Calculated properties

compound; theory; remark; zero-frequency dielectric constant
a-Si₀.₅₆Mg₀.₃₉Ti₀.₀₅O₁.₆₁; r²SCAN; a learned potential made the glass; 7.312
amorphous silicon aluminum oxynitride (Si₀.₆Al₀.₄O₁.₂₆₅N₀.₃₅₇); r²SCAN; a learned potential made the glass; 7.166
amorphous In63Sn37 oxide; r²SCAN; a learned potential made the glass; 16.160
a-Se₀.₃₄Ge₀.₃₁Sb₀.₃S₀.₀₅; r²SCAN; a learned potential made the glass; 23.569
amorphous Si53Ca27Al20 oxynitride with 23% N; r²SCAN; a learned potential made the glass; 8.662
a-Se₀.₆₄Si₀.₃₁Te₀.₀₅; r²SCAN; a learned potential made the glass; 6.018
amorphous Hf61Ta39 oxide; r²SCAN; a learned potential made the glass; 18.464
a-Si₀.₈₄Ca₀.₀₉B₀.₀₇Ox; r²SCAN; a learned potential made the glass; 4.542
a-Al₀.₈₅W₀.₁₅Ox; r²SCAN; a learned potential made the glass; 8.571
amorphous Si73Al20B7 oxynitride with 65% N; r²SCAN; a learned potential made the glass; 7.868
melt-quenched amorphous 66.7HfO2–11.1Al2O3–22.2ZrO2 (mol%); r²SCAN; a learned potential made the glass; 19.154
amorphous Ti30Al29Hf25Sr16 oxide; r²SCAN; a learned potential made the glass; 15.054